Simulation summary

Compound	Space group	Case	Theory	Remark	Result
ZrHfO4	P2_1, #4	substitutional Ca impurity at the Hf site (Ca_Hf), atomically ordered alloy	r²SCAN with HSE06 band edges + a polaron self-interaction correction	a charge may not be stable; such peaks were too low in GaN	peak photon energy emitted if electron capture by the -1 charge state is radiative 3.51 eV
tetragonal HfSiO4	I4_1/amd, #141	substitutional Pb impurity at the Si site (Pb_Si)	r²SCAN with HSE06 band edges	a charge may not be stable; such peaks were too low in GaN	peak emission energy Eem for hole capture at charge -1 (if radiative) 2.88 eV
Al2MgO4 spinel	-	Au interstitial defect (Au_i)	r²SCAN with HSE06 band edges	a lower state may be missing; such peaks were too low in GaN	peak emission energy Eem for hole capture at charge -1 (if radiative) 3.68 eV
zircon-type ZrSiO4	-	substitutional Ta impurity at the Si site (Ta_Si)	r²SCAN with HSE06 band edges	such peaks were too low in GaN; this method missed its lab check on levels	peak emission energy Eem for hole capture at charge 0 (if radiative) 3.95 eV
cubic AlGa3P4	P-43m, #215	C interstitial defect (C_i), atomically ordered alloy	r²SCAN with HSE06 band edges	a lower state may be missing; such peaks were too low in GaN	peak emission energy Eem for hole capture at charge -1 (if radiative) 1.13 eV
orthorhombic GeAsSe	Pnna, #52	substitutional Bi impurity at the Se site (Bi_Se)	r²SCAN+rVV10 with HSE06 band edges	such peaks were too low in GaN; this method missed its lab check on levels	peak emission energy Eem for hole capture at charge -1 (if radiative) 1.34 eV
Pb2ZrTiO6	R3m	interstitial Fe	r²SCAN with HSE06 band edges	a lower state may be missing; such peaks were too low in GaN	peak emission energy Eem for hole capture at charge +2 (if radiative) 1.43 eV
2H-MoSe2	-	substitutional Ni impurity at the Mo site (Ni_Mo)	r²SCAN+rVV10 with HSE06 band edges	such peaks were too low in GaN; this method missed its lab check on levels	peak photon energy emitted if electron capture by the 0 charge state is radiative 0.72 eV
tetragonal Al2SbAs	P-4m2, #115	Zn interstitial defect (Zn_i), atomically ordered alloy	r²SCAN+rVV10 with HSE06 band edges	a lower state may be missing; such peaks were too low in GaN	peak emission energy Eem for hole capture at charge 0 (if radiative) 0.80 eV
AlAs	-	substitutional Re impurity at the Al site (Re_Al)	r²SCAN with HSE06 band edges	such peaks were too low in GaN	peak photon energy emitted if electron capture by the +1 charge state is radiative 1.11 eV
orthorhombic ZnMgO2	Pmc2_1, #26	substitutional Au impurity at the Zn site (Au_Zn), atomically ordered alloy	r²SCAN with HSE06 band edges	such peaks were too low in GaN; this method missed its lab check on levels	peak emission energy Eem for hole capture at charge -1 (if radiative) 1.54 eV
ZnSe	-	substitutional Nb impurity at the Zn site (Nb_Zn)	r²SCAN with HSE06 band edges	such peaks were too low in GaN	peak photon energy emitted if electron capture by the +2 charge state is radiative 1.63 eV